Calculated properties

WCl5 + HCl abstraction channel of the gas-phase H + WCl6 reaction by ωB97M-V//ωB97X-D3(BJ) (remark: this method missed its lab check on transition metals' reaction enthalpies; strong spin-orbit coupling is left out) → H(products) − H(reactants) at 298 K -240.3 kJ mol⁻¹, Gibbs free energy change for the reaction at 100 °C and 1 bar -263.9 kJ mol⁻¹, Gibbs free energy change for the reaction at 200 °C and 1 bar -269.8 kJ mol⁻¹, Gibbs free energy change for the reaction at 300 °C and 1 bar -275.3 kJ mol⁻¹, Gibbs free energy change for the reaction at 400 °C and 1 bar -280.6 kJ mol⁻¹